DFT results

Crystal & Space group & Case & Method & Result \\
\hline
triclinic Li$_{4}$Fe(As$_{3}$O$_{9}$)$_{2}$·4H$_{2}$O & P$\bar{1}$ & - & r2SCAN+U & formation enthalpy -1.5 eV/atom \\
Tb & P63/mmc & (10-11) surface & r2SCAN+rVV10 & surface formation energy 1.3 J/m2 \\